Simulation summary

HSE06-D3//r2SCAN+rVV10 predicts that F2 on the dehydroxylated, siloxane-bridged α-quartz SiO2(0001) surface (molecularly adsorbed at 0.70 per nm²) (remark: not checked against measurements) has an adsorption energy (negative if bound) of -0.06 eV.
(RPA+rSE)@PBEsol//r2SCAN+rVV10 gives the reaction HF(g) → HF(surface, split or whole) on 4H-SiC(0001), with one H on each top Si atom, after adsorbing 4.1 HF per nm² (0.98 nm² supercell) (remark: r2SCAN+rVV10 missed its lab check on metals; a rebuilt layer, which a real surface needn't reach; on the hexagonally stacked one of this polytype's two terraces) an average reaction energy from zero to this coverage of -1.07 eV.
HISS gives oxygen vacancy near the a-La2O3/a-SiO2 interface (6.1 Å into the amorphous La2O3 from interface 1, total charge +1, reaction: H in the O vacancy → the vacancy + H on a nearby anion) (remark: one path at one site in one model; may include a change elsewhere in the stack; a lower spin state wasn't relaxed; not checked against measurements) a forward activation energy of 2.53 eV, a reverse activation energy of 0.88 eV and a reaction energy of 1.66 eV.
rev-vdW-DF2 gives HCOOH on an initially clean (111) surface of CoSi2, topmost layers Si-Co-Si (coverage 0.91 per nm², reacted: split into OH (on Si) and CHO (on Co and Si), 1 C-O bond opened) (remark: not checked against measurements; other products may be lower) a reactive chemisorption energy, gas-phase reference (negative = exothermic) of -1.48 eV.
rev-vdW-DF2 predicts that an ordered monolayer of the sulfonic acid C6H6O3S (R-SO3H → RSO3* + H*, R = phenyl, H* on a surface anion) on bare anatase TiO2(101) (3.45 molecules per nm², 2 per cell) (remark: not checked against measurements) has a SAM formation energy per molecule vs the unfunctionalized surface and gas-phase precursor (negative if exothermic) of -1.92 eV and a grafting energy per unit area from the vapour onto the ungrafted surface (negative = favourable) of -6.6 eV/nm².
r2SCAN+rVV10 gives a supported Ti_3 cluster on bare c-TaN(100) with a distorted substrate (lowest-energy structure found, unreacted with the surface) (remark: this method missed its lab check; rests on an intact structure that is metastable against reacting with the surface; the slab's magnetism may be an artefact; a soft, vacancy-free slab, unlike the real crystal) an energy per atom to break the cluster up completely into isolated adatoms on the surface of 0.66 eV, a detachment energy of one atom to an isolated adatom of 0.90 eV, an excess energy per atom relative to the bulk metal of 0.76 eV and a binding energy per atom relative to free atoms (positive = bound) of 4.11 eV.
ωB97M-V//PBE0-D3(BJ) predicts that the gas-phase reaction TeHI → Te + HI (remark: not checked against measurements; spin-contaminated; the products need a change of spin) has a one-step activation enthalpy at 298 K of 157.1 kJ/mol, a one-step Gibbs energy of the transition state relative to the reactants at 298 K and 1 bar of 155 kJ/mol, a one-step Gibbs energy of the transition state relative to the reactants at 500 K and 1 bar of 155 kJ/mol and a one-step Gibbs energy of the transition state relative to the reactants at 700 K and 1 bar of 156 kJ/mol.
rev-vdW-DF2 gives detachment of acac from SiH2 in SiH2OC(CH3)(CHC(CH3)(O))* on Ru(10-11), with both fragments remaining adsorbed (acac: acetylacetonate) (remark: the barrier may be too low, as DFT didn't follow the whole path; a reactant or product has no intact minimum) a r(O···Si) of the scissile bond in the transition structure of 2.28 Å, a ν‡ (magnitude of the imaginary frequency, fixed slab) of 31 cm⁻¹ and a transition-state net Bader charge of the adsorbate of -0.64 e.
PBEsol ΔSCF on HSE06 geometries gives an In atom (bonded to 5 O at 2.10 to 2.25 Å; 0.7 Å into the amorphous In3GaZn2O8 from the interface) in a stack of all-amorphous Al2O3-on-In3GaZn2O8 stack (remark: atoms' shifts narrowly missed their lab check; one small model of the interface) a ΔE_B(In 3d) referenced to the average line position inside the a-In3GaZn2O8 layer of 0.59 eV, an initial-state In 3d CLS (vs. a-In3GaZn2O8 interior average) of 0.48 eV and an In 3d final-state shift vs. the mean BE inside the a-In3GaZn2O8 layer of 0.11 eV.
TASK on r2SCAN geometries gives SiGe (F-43m) with Bi on 1.56% of the Si sites (3.7×10²⁰ cm⁻³) (ordered alloy, periodic array of neutral dopants, at the undoped r2SCAN lattice, no spin-orbit coupling) (remark: not checked against measurements) a number of conduction-band electrons per donor of 1.
scalar-relativistic r2SCAN gives the Nb–Tc pair (neutral atoms, isolated) (lowest state found, V(r)/(Z_1Z_2e²/4πε_0r)) (remark: not checked against measurements) a ratio of the interatomic potential to the unscreened nuclear Coulomb repulsion at 0.3 Å of 0.124, a ratio of the interatomic potential to the unscreened nuclear Coulomb repulsion at 0.35 Å of 0.0986, a ratio of the interatomic potential to the unscreened nuclear Coulomb repulsion at 0.4 Å of 0.0800, a ratio of the interatomic potential to the unscreened nuclear Coulomb repulsion at 0.45 Å of 0.0631, a ratio of the interatomic potential to the unscreened nuclear Coulomb repulsion at 0.5 Å of 0.0505 and a ratio of the interatomic potential to the unscreened nuclear Coulomb repulsion at 0.6 Å of 0.0340.
optB88-vdW//rev-vdW-DF2 predicts that C5H5 adsorbed on W(110) (supercell area of 1.78 nm²) (remark: not checked against measurements) has an adsorbate formation energy averaged over the layer, 3.9 nm⁻², with chemical potentials set by CH4(g) and H2(g) of 4.21 eV.
rev-vdW-DF2//r2SCAN+rVV10 predicts that the etch step *ReO3 + *F → ReO3F(g) (the Re is an adatom, and takes F from the terrace) on Re(0001) with a terrace F coverage of 3.8 nm⁻² (1.05 nm² supercell) (remark: not checked against measurements) has an overall reaction energy to the desorbed products of 2.98 eV, a reaction energy to the adsorbed product in its most stable configuration found of 0.32 eV and a ΔE_des of the volatile product from its most stable adsorbed configuration located of 2.66 eV.
DFT (r2SCAN) gives a Ga atom (bonded to 5 O; 3.43 Å from the defect) at interstitial H (charge +1; as a hydroxyl; nearest metals Ga at 2.4 Å, Ga at 2.6 Å, Ga at 2.6 Å, Ga at 3.1 Å and Ga at 3.4 Å) in am-Ga2O3 (remark: not checked against measurements; a learned potential made the glass; includes a lasting rearrangement of the glass; without the cell's charged background, about 0.2 eV higher per unit of positive charge; with the core hole its sign may differ) a Ga 1s binding energy shift without final-state effects, relative to the Ga average in the defect-free film of -0.07 eV and an initial-state ΔBE(Ga 1s) vs. the same atom without the defect of 0.06 eV.
r2SCAN+rVV10 predicts that vacancy-compensated Gd-doped Pca2₁ HfO2, Gd on 6.25% of cation sites and vacancies on 1.56% of O sites ((111) film, ε_xx = ε_yy = -1%, single SQS cell (Hf30Gd2O63)) has a mean q_B(Gd) of 2.19 e, a mean q_B(Hf) of 2.72 e and a mean q_B(O) of -1.37 e.
HSE06-D3(BJ)//r2SCAN+rVV10 predicts that the reaction Ge2H6(g) + H* → GeH3* + GeH4(g) (exchange with a surface group; the molecule's Ge atom gives one of its own H atoms to the leaving group, and takes the surface's) at a surface Ge atom on H-terminated Ge(001)-(2×1) (2.56 nm² supercell) (remark: not checked against measurements) has a forward reaction barrier from the adsorbed state of 1.70 eV, a transition-state energy relative to the separated reactants of 1.13 eV, a reverse barrier from the adsorbed products of 1.85 eV and an overall activation energy, largest rise from any state to a later one, with desorption included of 1.70 eV.